Simulation summary

Crystal	Case	Theory	Remark	Increase in s-electron count within the atomic sphere relative to the same atom without the defect
amorphous phase of InGaZnO4 (270 K/ps quench)	In atom (with a share of the trapped electrons; neighbours O at 2.06, 2.15 and 2.63 Å; nearest metal In at 2.83 Å; 3.51 Å from the defect) at an O vacancy holding one H (charge -1; as H on metal; the missing O was bonded to 2 In, 1 Ga and 1 Zn; nearest metals Ga at 1.8 Å, Zn at 1.9 Å, In at 2.3 Å, In at 3.5 Å and In at 3.6 Å)	DFT (r2SCAN)	a learned potential made the glass; metals trap two of the electrons, and in HSE06 such forms are almost never as stable as charge +1; includes a lasting rearrangement of the glass	0.26